Computed values

We ran transition-state theory on r2SCAN+rVV10 on the reaction Mo(cht)(CO)3 → C10H7MoO3* + H* (by C-H scission, on the surface's metal atoms; Mo(cht)(CO)3 = tricarbonyl(cycloheptatriene)molybdenum) on bare cubic-phase TaN(100) with a distortion (surface cell area 1.54 nm², p = 10 Pa) (remark: this method missed its lab check on sticking probabilities; a structure isn't fully relaxed; assumes that the H is carried off; its electronic state is in doubt; the adsorbed molecule has a nearly broken bond; the ideal slab's distortion is peculiar to this cell) and found that its log10 of the net rate per site in s⁻¹, ignoring competing reactions (150 °C) is 3.4, its log10 of the net rate per site in s⁻¹, ignoring competing reactions (250 °C) is 4.1, its log10 of the net rate per site in s⁻¹, ignoring competing reactions (350 °C) is 4.1 and its log10 of the net rate per site in s⁻¹, ignoring competing reactions (450 °C) is 4.1.
We ran r2SCAN+rVV10 on the reaction O-[C4H12NSi]* + HfCl4 → O-HfCl3* + [C4H12NSi]Cl at a full inhibitor layer of bis(dimethylamino)dimethylsilane (bound by SiMe2(NMe2)2 + H* → SiC4H12N* + C2H7N; 1.4 per nm²), less one molecule per cell, on Cu2O(100) slab with 5.6 bridge-bonded OH per nm² (native Cu oxide model) (simulation cell cross-section 1.43 nm²) (remark: not checked against measurements) and found that its transition-state energy (relative to the separated reactants) is 0.05 eV, its activation barrier (from the adsorbed state) is 1.96 eV, its reaction energy (from the separated reactants to the adsorbed products) is -0.99 eV and its reaction energy (from the separated reactants to the separated products) is -0.35 eV.
When the reaction O-H* + ZrCl4 → O-ZrCl3* + HCl at a full inhibitor layer of (dimethylamino)trimethylsilane (bound by SiMe3(NMe2) + H* → SiC3H9* + C2H7N; 2.5 per nm²), less one molecule per cell, on amorphous HfO2 with 6.7 OH per nm² (1.19 nm² cell, gas at 10 Pa) is calculated with transition-state theory on HSE06-D3(BJ)//r2SCAN+rVV10 (remark: not checked against measurements; one patch of a glass that a learned potential made; with estimated vibrations), the log10 of the net rate per site in s⁻¹, ignoring competing reactions (150 °C) is 3.4, the log10 of the net rate per site in s⁻¹, ignoring competing reactions (250 °C) is 4.1 and the log10 of the net rate per site in s⁻¹, ignoring competing reactions (350 °C) is 4.1.
We ran transition-state theory on optB88-vdW//r2SCAN+rVV10 on Mo(CO)6 adsorbed on a full inhibitor layer of methanesulfonic acid (bound by MeSO3H → CH3SO3* + ½ H2; 5.6 per nm²), less one molecule per cell, on bare TiN(100) surface (simulation cell cross-section 1.78 nm²) (remark: not checked against measurements; with estimated vibrations) and found that its Arrhenius activation energy of molecular desorption (250 °C) is 0.88 eV, its log10 of the rate constant of molecular desorption in s⁻¹ (150 °C) is 6.0, its log10 of the rate constant of molecular desorption in s⁻¹ (250 °C) is 8.0 and its log10 of the rate constant of molecular desorption in s⁻¹ (350 °C) is 9.3.
We ran transition-state theory on optB88-vdW//r2SCAN+rVV10 on the reaction CCTBA → Co2(CO)5(C6H10)* + CO* (CCTBA = dicobalt hexacarbonyl tert-butylacetylene) at a full inhibitor layer of butanethiol (bound by BuSH → C4H9S* + ½ H2; 5.7 per nm²) on bare Ru(0001) (1.57 nm² cell, gas at 10 Pa) (remark: not checked against measurements; a surface atom is drawn up, over an unknown barrier; from a constrained structure, not a true saddle; the inhibitors move aside, over an unknown barrier; with estimated vibrations) and found that its Arrhenius activation energy of the reaction from the adsorbed state (250 °C) is 5.39 eV, its log10 of the rate constant of the reaction from the adsorbed state in s⁻¹ (250 °C) is -42.4 and its log10 of the reaction probability per collision (250 °C) is -53.5.
When MoO2Cl2 adsorbed on a full inhibitor layer of pyrrole (bound by pyrrole → C4H4N* + ½ H2; 4.6 per nm²), less one molecule per cell, on pristine Mo(110) (simulation cell cross-section 1.54 nm²) is calculated with r2SCAN+rVV10 (remark: the inhibitors move aside, over an unknown barrier), the shortest distance from the molecule's Mo to the surface's Mo is 2.60 Å.
We ran transition-state theory on optB88-vdW//r2SCAN+rVV10 on the reaction Ru(chd)(CO)3 → C9H7O3Ru* + H* (by C-H scission; Ru(chd)(CO)3 = tricarbonyl(1,3-cyclohexadiene)ruthenium) on disordered RuO2/Ru(0001) with 3.8 OH nm⁻², a stand-in for ruthenium's native oxide (surface cell area 1.57 nm², p = 10 Pa) (remark: r2SCAN+rVV10 missed its lab check on sticking probabilities; a lower, reacted state exists; its electronic state is in doubt; one patch of a glass that a learned potential made; with estimated vibrations) and found that its log10 of the rate constant of the reaction from the adsorbed state in s⁻¹ (250 °C) is 1.6.
We ran rev-vdW-DF2//r2SCAN+rVV10 on the reaction [C6H6N]* + Ir(MeCp)(chd) → MeCp* + [C6H6N]Ir(chd) (Ir(MeCp)(chd) = (1,3-cyclohexadiene)(methylcyclopentadienyl)iridium) at a full inhibitor layer of aniline (bound by aniline → C6H6N* + ½ H2; 5.4 per nm²), less one molecule per cell, on bare Cu(111) (1.48 nm² cell) (remark: not checked against measurements) and found that its reaction energy (from the separated reactants to the adsorbed products) is 1.13 eV and its reaction energy (from the separated reactants to the separated products) is 2.31 eV.
We ran optB88-vdW//r2SCAN+rVV10 on the reaction [C6H6N]* + MoF6 → F* + [C6H6N]MoF5* at a full inhibitor layer of aniline (bound by aniline → C6H6N* + ½ H2; 2.7 per nm²) on pristine W(110) (simulation cell cross-section 1.48 nm²) (remark: not checked against measurements) and found that its reaction energy (from the separated reactants to the adsorbed products) is -1.78 eV.
When tetrakis(dimethylamido)hafnium adsorbed on a full inhibitor layer of octylphosphonic acid (bound by OctPO3H2 + NH2* → PC8H18O3* + NH3; 4.3 per nm²), less one molecule per cell, on amorphous Si3N4 film surface with NH2 and NH site densities of 4.3 and 4.3 nm⁻², respectively (simulation cell cross-section 1.16 nm²) is calculated with HSE06-D3(BJ)//r2SCAN+rVV10 (remark: not checked against measurements; one patch of a glass that a learned potential made; the reference layer relaxed to a lower form; the slab has a lower form), the molecular adsorption energy (negative if bound) is -0.67 eV.
We ran transition-state theory on r2SCAN+rVV10 on the reaction Ru(tmm)(CO)3 → Ru(tmm)(CO)2* + CO (Ru(tmm)(CO)3 = tricarbonyl(trimethylenemethane)ruthenium) on α-cristobalite SiO2(101) with 4.9 NH2 per nm² (1.63 nm² cell, gas at 10 Pa) (remark: this method missed its lab check on sticking probabilities; a lower path may exist; the slab has a lower form; the surface is metastable, as it has a lower form) and found that its log10 of the net rate per site in s⁻¹, ignoring competing reactions (150 °C) is -13.0, its log10 of the net rate per site in s⁻¹, ignoring competing reactions (250 °C) is -10.5, its log10 of the net rate per site in s⁻¹, ignoring competing reactions (350 °C) is -8.8 and its log10 of the net rate per site in s⁻¹, ignoring competing reactions (450 °C) is -7.5.
When the initial uptake of GeCl4 with no inhibitor on Si0.5Ge0.5(100)-(2×1), with one H on each dimer atom versus amorphous SiO2 with 4.1 OH per nm² (precursor at 10 Pa) is calculated with transition-state theory on r2SCAN+rVV10 (no better than guessing on published processes) (remark: this method missed its lab check on sticking probabilities; first steps on ideal surfaces, not a film's selectivity; one patch of a glass that a learned potential made; the limits are for a further step that takes 1 s or no time; the reference surface relaxed to a lower form; the slab has a lower form; this approach missed its lab check on selectivity; uptake on H-terminated SiGe may be too low; uptake on SiO2 may be too high), the lower limit of log10 of the uptake rate on H-terminated SiGe over that on SiO2 (400 °C) is -6.0, the lower limit of log10 of the uptake rate on H-terminated SiGe over that on SiO2 (500 °C) is -5.3, the lower limit of log10 of the uptake rate on H-terminated SiGe over that on SiO2 (600 °C) is -4.5, the upper limit of log10 of the uptake rate on H-terminated SiGe over that on SiO2 (400 °C) is -3.0, the upper limit of log10 of the uptake rate on H-terminated SiGe over that on SiO2 (500 °C) is -2.4 and the upper limit of log10 of the uptake rate on H-terminated SiGe over that on SiO2 (600 °C) is -2.0.
We ran transition-state theory on rev-vdW-DF2//r2SCAN+rVV10 on the reaction Ru(chd)(CO)2* + H2 → Ru(chd)(CO)(H2)* + CO on product state of Ru(chd)(CO)3 → Ru(chd)(CO)2* + CO on amorphous Ta2O5 with 4.7 OH per nm² (surface cell area 1.27 nm², p = 10 Pa) (remark: not checked against measurements; one patch of a glass that a learned potential made; the ligand could probably leave far faster unaided; the precursor's own reaction is doubtful; the slab has a lower form; with estimated vibrations) and found that its log10 of the net rate per site in s⁻¹, ignoring competing reactions (150 °C) is -16.7, its log10 of the net rate per site in s⁻¹, ignoring competing reactions (250 °C) is -12.8, its log10 of the net rate per site in s⁻¹, ignoring competing reactions (350 °C) is -10.1 and its log10 of the net rate per site in s⁻¹, ignoring competing reactions (450 °C) is -8.2.
We ran transition-state theory on r2SCAN+rVV10 on the reaction C4H9S* → C4H9* + S* at a full inhibitor layer of butanethiol (bound by BuSH → C4H9S* + H*; 3.6 per nm²) on clean CoSi2(111) surface with Si-Co-Si trilayer termination (simulation cell cross-section 1.10 nm²) (remark: this method missed its lab check on layers' densities and losses; the products may lie far above their lowest places; with estimated vibrations) and found that its log10 of the reverse rate constant in s⁻¹ (250 °C) is -9.0.
We ran transition-state theory on rev-vdW-DF2//r2SCAN+rVV10 on MoCl5 adsorbed on a full inhibitor layer of butanethiol (bound by BuSH → C4H9S* + H*; 4.4 per nm²) on bare NiSi(010), in the setting Pnma, whose b is the shortest axis (1.13 nm² cell) (remark: not checked against measurements; each molecule is taken to wait as the bound ion; the adsorbed precursor is ionized, so this holds only at about one per cell; the slab has a lower form; with estimated vibrations) and found that its Arrhenius activation energy of molecular desorption (400 °C) is 1.16 eV, its log10 of the rate constant of molecular desorption in s⁻¹ (250 °C) is 5.6, its log10 of the rate constant of molecular desorption in s⁻¹ (400 °C) is 8.2 and its log10 of the rate constant of molecular desorption in s⁻¹ (550 °C) is 9.7.
We ran transition-state theory on rev-vdW-DF2//r2SCAN+rVV10 on the reaction Si-H* + Ru(EtCp)2 → Si-Ru(EtCp)* + EtCpH (Ru(EtCp)2 = bis(ethylcyclopentadienyl)ruthenium) at a full inhibitor layer of butanethiol (bound by BuSH + NH2* → C4H9S* + NH3; 3.4 per nm²), less one molecule per cell, on NH2/H-terminated Si(100)-(2×1) (one of each per dimer, all NH2 on the same side of the dimer row) (surface cell area 1.18 nm², p = 10 Pa) (remark: not checked against measurements; a spectator ligand has slipped on or left its metal; an unconfirmed saddle; crowded by its periodic images; its electronic state is in doubt; the separated products may be too high; with estimated vibrations) and found that its log10 of the net rate per site in s⁻¹, ignoring competing reactions (150 °C) is -19.9, its log10 of the net rate per site in s⁻¹, ignoring competing reactions (250 °C) is -16.7 and its log10 of the net rate per site in s⁻¹, ignoring competing reactions (350 °C) is -14.6.
When HfCl4 adsorbed on a full inhibitor layer of 3-hexyne (bound by hexyne + H* → C6H11*; 2.7 per nm²), less one molecule per cell, on amorphous WO3 with 4.1 OH/nm² (model of the native oxide on W) (simulation cell cross-section 1.46 nm²) is calculated with r2SCAN+rVV10 (remark: one patch of a glass that a learned potential made; the adsorbed precursor has a lower state, perhaps behind a barrier), the shortest distance from the molecule's Cl to the surface's H is 1.95 Å, the shortest distance from the molecule's Hf to the surface's O is 2.22 Å, the height of the precursor's Hf above the undisturbed layer's top heavy atom is -2.4 Å and the net Bader charge of the adsorbed molecule is -0.03 e.
When the reaction Hf(NMe2)4 → Hf(NMe2)3* + NMe2* (Hf(NMe2)4 = tetrakis(dimethylamido)hafnium) at a full inhibitor layer of aniline (bound by aniline → aniline*; 0.9 per nm²) on Al2O3 (amorphous, 7.2 surface F per nm²) (surface cell area 1.11 nm², p = 10 Pa) is calculated with transition-state theory on HSE06-D3(BJ)//r2SCAN+rVV10 (remark: not checked against measurements; from a constrained structure, not a true saddle; in the adsorbed product the ligand only bridges to the surface; no saddle was found; one patch of a glass that a learned potential made; the product can fall back, so it assumes a further step that takes 1 s; the slab has a lower form; with estimated vibrations), the log10 of the net rate per site in s⁻¹, ignoring competing reactions (150 °C) is 3.8, the log10 of the net rate per site in s⁻¹, ignoring competing reactions (250 °C) is 0.3 and the log10 of the net rate per site in s⁻¹, ignoring competing reactions (350 °C) is -2.6.
When the reaction O-H* + HfCl4 → O-HfCl3* + HCl at a full inhibitor layer of butanethiol (bound by BuSH + OH* → C4H9S* + H2O; 5.8 per nm²) on hydroxylated hexagonal La2O3(0001), with 10.0 OH per nm² (1.20 nm² cell) is calculated with rev-vdW-DF2//r2SCAN+rVV10 (remark: not checked against measurements; other bonds change too; the slab has a lower form; the surface has many forms, and lower ones may exist), the reaction energy (from the separated reactants to the separated products) is 1.44 eV.
When the reaction O-H* + Ru(EtCp)2 → O-Ru(EtCp)* + EtCpH (Ru(EtCp)2 = bis(ethylcyclopentadienyl)ruthenium) at a full inhibitor layer of (dimethylamino)trimethylsilane (bound by SiMe3(NMe2) + H* → SiC3H9* + C2H7N; 2.5 per nm²) on amorphous Si2N2O (1.7 NH2/nm², 3.4 OH/nm², 3.4 NH/nm²) (simulation cell cross-section 1.18 nm²) is calculated with ωB97M-V//r2SCAN+rVV10 (remark: not checked against measurements; from a constrained structure, not a true saddle; its edge-sharing tetrahedra may be unusually reactive; one patch of a glass that a learned potential made; the slab has a lower form), the transition-state energy (relative to the separated reactants) is 4.20 eV, the activation barrier (from the adsorbed state) is 4.99 eV and the shift of the transition-state energy by the inhibitor (inhibited less uninhibited surface, each at its best site) is 2.76 eV.